the eighth intermediate in the aqueous cleavage of the Si-N bond of Si(NH2)3-N(SiH3)2 (a cluster model of silicon nitride) by HF with H3PO4, 3 further explicit waters, etchant at 1 mol/L, its parts already together, associative path; at this point: adduct by B3LYP-D4/C-PCM => distance between the central Si and the leaving N 1.808 Å
INT2 for cleavage of the Si-N bond of the SiCN model cluster Si(CH3)2(NH2)-NHSiH3 by H3PO4 plus H3O⁺ in aqueous solution, 3 further explicit waters, etchant at 1 mol/L, its parts already together, associative path; at this point: adduct by B3LYP-D4/C-PCM => distance between the central Si and the leaving N 2.043 Å, d(Si–O) of the new bond 1.706 Å, bond angle between the newly attached and departing groups 85 degrees
first transition state in the aqueous cleavage of the Si-N bond of Si(NHSiH3)2(NH2)-NH2 (a cluster model of silicon nitride) by F⁻ with NH4⁺, 3 further explicit waters, etchant at 1 mol/L, its parts already together, associative path; at this point: Si-F forms by B3LYP-D4/C-PCM => distance between the central Si and the leaving N 1.718 Å, modulus of the imaginary frequency ωi 108 cm⁻¹, interatomic distance r(Si-F) for the developing bond 2.326 Å, bond angle between the attacking and departing groups 80 degrees
first transition state in the aqueous cleavage of the Si-N bond of SiF2-NH in the ring SiF2NH(SiH2NH)3 (a cluster model of silicon nitride) by HF2⁻, 3 further explicit waters, etchant at 1 mol/L, associative path; at this point: Si-F forms by B3LYP-D4/C-PCM => distance between the central Si and the leaving N 1.701 Å, modulus of the imaginary frequency ωi 125 cm⁻¹, interatomic distance r(Si-F) for the developing bond 2.350 Å, bond angle between the attacking and departing groups 82 degrees
intermediate in the aqueous cleavage of the Si-N bond of SiF3-N(SiH3)2 (a cluster model of silicon nitride) by acid hydrolysis with H3O⁺, no further explicit waters, etchant at 1 mol/L, associative path; at this point: adduct by B3LYP-D4/C-PCM => distance between the central Si and the leaving N 1.890 Å, d(Si–O) of the new bond 1.866 Å, bond angle between the newly attached and departing groups 176 degrees
third intermediate in the aqueous cleavage of the Si-N bond of SiF3-NHSi(NH2)3 (a cluster model of silicon nitride) by F⁻, 3 further explicit waters, etchant at 1 mol/L, associative path; at this point: adduct by B3LYP-D4/C-PCM => distance between the central Si and the leaving N 1.822 Å, d(Si–O) of the new bond 1.791 Å, bond angle between the newly attached and departing groups 91 degrees
TS4 for the aqueous cleavage of the Si-N bond in the Si(NHSiH3)(NH2)2-NHSiH3 cluster model of silicon nitride by H2F3⁻, 3 further explicit waters, etchant at 1 mol/L, associative path; at this point: H transfer by B3LYP-D4/C-PCM => distance between the central Si and the leaving N 1.886 Å, modulus of the imaginary frequency ωi 844 cm⁻¹